Computed values

Task: estimate the rev-vdW-DF2 result for SnHgS2 [P4mm, tetragonal] (remark: doubtful).
Answer: volume 24.7 Å³/atom

Q: What does WC give for Mo4ZrRuN6 [P3m1, trigonal] (remark: doubtful: it includes the strain energy of another functional's geometry)?
A: The formation energy is -0.55 eV/atom.